HfIrAl<sub>2</sub> (space group No. 63), Ni replacing Ir, 1/8 substitution | r²SCAN | density of states within about 0.4 eV of the Fermi level 0.390 states/eV per atom
BiSeI (bismuth selenoiodide) (space group No. 11), 2D sheet, 3-layer stack | r2SCAN+D3(BJ) | ionization energy 6.23 eV; vs expt.: BiSeI (Pnma): ionisation energy = 6.3 eV (approximate, BiOI contamination on sample surface)
CsO (cesium peroxide) (space group No. 64), (110) slab, 10.6 Å thick film | r²SCAN | electron affinity 0.46 eV
LaAu2ZnGa2 (space group P-3m1), (10-10) surface, 11.4 Å film | r²SCAN | density of states within about 0.2 eV of the Fermi level 0.514 states/eV per atom
chalcopyrite copper aluminum telluride | OFR2 | computed widest gap near the Fermi level 1.312 eV | computed gap between filled and empty levels 1.312 eV; vs expt.: band gap = 2.06 eV (approximate)
Ti<sub>2</sub>Pt<sub>2</sub>SSe<sub>7</sub> (space group No. 156), neutral S on the Se site (site 2 of 7), periodic cell with 36 atoms | r2SCAN+D3(BJ) | mean outward shift of the defect site's first shell of neighbours -0.055 Å | largest shift of a host atom 0.056 Å
Ba<sub>2</sub>CuGa<sub>7</sub> (space group No. 35), In replacing Ga (site 2 of 5), 1/21 substitution | r²SCAN | substitution energy 0.15 eV
Pt4Cu2Al9 (space group P-1), neutral Cu-on-Pt antisite (next to 8 Al, 1 Cu and 2 Pt), 30-atom cell | HSE06 | density of states within about 0.4 eV of the Fermi level 0.183 states/eV per atom
Ca<sub>3</sub>Al<sub>2</sub>Si<sub>2</sub> (space group No. 12) | GAM | density of states within about 0.4 eV of the Fermi level 0.348 states/eV per atom
Y<sub>2</sub>Au<sub>2</sub>Bi(100) surface (space group No. 127), 11.8 Å thick film | r2SCAN+rVV10 | surface energy 1.30 J/m2
Sn<sub>14</sub>SiC (space group No. 121) | r²SCAN | energy of formation 0.24 eV/atom
YTaGe(100) surface (space group No. 129), 4.0 Å thick film | PBEsol | density of states within about 0.2 eV of the Fermi level 1.182 states/eV per atom
Rb<sub>2</sub>PtH<sub>6</sub>(110) surface (space group No. 225), 8.9 Å thick film | PBEsol | electron affinity 1.61 eV
CaMn<sub>2</sub>NAs (space group No. 63), neutral vacancy on the N sublattice, pure-element reservoirs, 30-atom supercell | BEEF-vdW (remark: doubtful: it includes the strain energy of another functional's geometry) | defect formation energy 2.89 eV
Hf<sub>3</sub>CrAl<sub>2</sub>C<sub>2</sub> (space group No. 156) | PBEsol | density of states within about 0.4 eV of the Fermi level 0.477 states/eV per atom | largest spin moment on one atom 0.000 μB
Ba<sub>2</sub>Mg<sub>4</sub>Sn<sub>3</sub>Sb (space group No. 115), Ge replacing Sb, 1/4 substitution | r2SCAN+SOC (remark: doubtful) | density of states within about 0.4 eV of the Fermi level 0.232 states/eV per atom